First-principles data

Calculations on Ta_Nb in InNb2 (I4/mmm) (substitution level 1/18) with r2SCAN meta-GGA yield a density of states N(E) averaged over approximately EF ± 0.4 eV of 0.796 states/eV per atom. Calculations on the (10-10) surface of D019 TiCo3 (P63/mmc) (8.7 Å film) with DFT (PBEsol) (remark: doubtful) yield a density of states N(E) averaged over approximately EF ± 0.2 eV of 1.322 states/eV per atom and a DOS spin polarization near EF of -57.60 %. Calculations on Zn5NiPd (P4/mmm) with HSE06 hybrid DFT yield a density of states N(E) averaged over approximately EF ± 0.4 eV of 0.278 states/eV per atom. With DFT (PBEsol), we obtain for a (10-10)-oriented film of Cu4Mn3Ge2 (thickness t ≈ 12 Å (ordered-cell indices)) a lattice parameter a of 2.710 angstrom, a lattice parameter b of 6.902 angstrom, a mean nearest-neighbour distance of 2.458 angstrom and a thickness t measured between outermost atomic centres of 10.13 angstrom. With r2SCAN+SOC, we obtain for Ir_Pt (4-fold site) in Pt3FeY2Ge4 (P-4m2) (substitution level 1/12) a substitution energy of 0.2 eV. With HSEsol, we obtain for the (001) surface plane of Ti5C4O (Immm) (film 7.6 angstroms in thickness) (remark: doubtful: it includes the strain energy of another functional's geometry) a γ_surf of 3.9 J/m². Calculations on the (100) surface of TeSe5 (C2) (10.5 Å film) with HSE06@PBE yield a calculated minimum direct energy gap of 1.499 eV. Calculations on a neutral N vacancy in Hf4ZnInN2 (P-6m2) (32-atom cell, from the pure elements) with r2SCAN meta-GGA (remark: doubtful) yield an E_f of 4.6 eV.